{"compound": "tetragonal CuNi₃Sc₄", "space_group": "P4/mmm", "method": "r²SCAN", "number of 3d electrons per scandium atom in filled states": 2.0, "band center ε_3d − EF of occupied Sc states [eV]": -2.15, "number of 3d electrons per nickel atom in filled states": 8.9, "band center ε_3d − EF of occupied Ni states [eV]": -2.14, "number of 3d electrons per copper atom in filled states": 9.7, "band center ε_3d − EF of occupied Cu states [eV]": -3.33}
{"compound": "monoclinic Ir₂FeGe₄", "space_group": "C2/m", "method": "r²SCAN", "number of 3d electrons per iron atom in filled states": 6.7, "band center ε_3d − EF of occupied Fe states [eV]": -3.00, "number of 5d electrons per iridium atom in filled states": 8.1, "band center ε_5d − EF of occupied Ir states [eV]": -3.19, "number of 4s electrons per germanium atom in filled states": 1.5, "band center ε_4s − EF of occupied Ge states [eV]": -8.77}
{"compound": "rhombohedral Bi₂Au₂Sb", "space_group": "R3̄m", "method": "r2SCAN+rVV10", "number of 5d electrons per gold atom in filled states": 9.6, "band center ε_5d − EF of occupied Au states [eV]": -4.87, "number of 6s electrons per bismuth atom in filled states": 1.9, "band center ε_6s − EF of occupied Bi states [eV]": -10.96, "number of 6p electrons per bismuth atom in filled states": 3.2, "band center ε_6p − EF of occupied Bi states [eV]": -2.99}
{"compound": "Ba6BiTe2At3", "space_group": "C2/m", "method": "r2SCAN+rVV10", "number of 5s electrons per tellurium atom in filled states": 1.8, "band center ε_5s − EF of occupied Te states [eV]": -11.88, "number of 5p electrons per tellurium atom in filled states": 5.4, "band center ε_5p − EF of occupied Te states [eV]": -3.61, "number of 6p electrons per astatine atom in filled states": 5.7, "band center ε_6p − EF of occupied At states [eV]": -5.21}
{"compound": "tetragonal RuLa₂PN", "space_group": "P4/nmm", "method": "r²SCAN", "number of 3p electrons per phosphorus atom in filled states": 3.4, "band center ε_3p − EF of occupied P states [eV]": -4.47, "number of 2p electrons per nitrogen atom in filled states": 4.0, "band center ε_2p − EF of occupied N states [eV]": -2.76}
{"compound": "triclinic C₂₆H₂₆N₂O₃S", "space_group": "P1", "method": "r2SCAN+rVV10", "number of 2p electrons per carbon atom in filled states": 2.8, "VBM-referenced center of mass of the occupied C 2p partial DOS [eV]": -5.49, "number of 1s electrons per hydrogen atom in filled states": 0.7, "VBM-referenced center of mass of the occupied H 1s partial DOS [eV]": -6.31, "number of 2p electrons per oxygen atom in filled states": 4.9, "VBM-referenced center of mass of the occupied O 2p partial DOS [eV]": -3.52}
{"compound": "triclinic C₇H₁₃Cl₂Mo₂NO₆", "space_group": "P1̄", "method": "r2SCAN+rVV10", "number of 2p electrons per carbon atom in filled states": 2.7, "VBM-referenced center of mass of the occupied C 2p partial DOS [eV]": -5.40, "number of 2p electrons per oxygen atom in filled states": 4.6, "VBM-referenced center of mass of the occupied O 2p partial DOS [eV]": -4.08, "number of 3p electrons per chlorine atom in filled states": 5.5, "VBM-referenced center of mass of the occupied Cl 3p partial DOS [eV]": -2.28}
{"compound": "orthorhombic VAlKF₆", "space_group": "Imma", "method": "r2SCAN+U", "number of 3p electrons per potassium atom in filled states": 6.0, "VBM-referenced center of mass of the occupied K 3p partial DOS [eV]": -14.84, "number of 3p electrons per aluminum atom in filled states": 0.5, "VBM-referenced center of mass of the occupied Al 3p partial DOS [eV]": -8.32, "number of 3d electrons per vanadium atom in filled states": 3.4, "VBM-referenced center of mass of the occupied V 3d partial DOS [eV]": -0.74}
{"compound": "orthorhombic IrGd₂O₆", "space_group": "P2₁2₁2₁", "method": "r²SCAN", "number of 5d electrons per gadolinium atom in filled states": 1.1, "VBM-referenced center of mass of the occupied Gd 5d partial DOS [eV]": -3.28, "number of 4f electrons per gadolinium atom in filled states": 7.1, "VBM-referenced center of mass of the occupied Gd 4f partial DOS [eV]": -2.82, "number of 5d electrons per iridium atom in filled states": 6.0, "VBM-referenced center of mass of the occupied Ir 5d partial DOS [eV]": -4.93}
{"compound": "trigonal PdFeCsF₆", "space_group": "P312", "method": "r2SCAN+U", "number of 2p electrons per fluorine atom in filled states": 5.7, "VBM-referenced center of mass of the occupied F 2p partial DOS [eV]": -3.42}
{"compound": "monoclinic KVO₂(SeO₄)·3H₂O", "space_group": "P2₁", "method": "r²SCAN", "number of 3p electrons per potassium atom in filled states": 6.0, "VBM-referenced center of mass of the occupied K 3p partial DOS [eV]": -10.46, "number of 3d electrons per vanadium atom in filled states": 2.9, "VBM-referenced center of mass of the occupied V 3d partial DOS [eV]": -2.62, "number of 1s electrons per hydrogen atom in filled states": 0.4, "VBM-referenced center of mass of the occupied H 1s partial DOS [eV]": -6.31}
{"compound": "hexagonal InCuTi", "space_group": "P6₃/mmc", "method": "r²SCAN", "number of 5p electrons per indium atom in filled states": 2.8, "band center ε_5p − EF of occupied In states [eV]": -2.89}